HSE06 run on K₂Ba₂Te₂O₉ in P-3m1 finished: total magnetic moment per atom = 0.00 Bohr magnetons per atom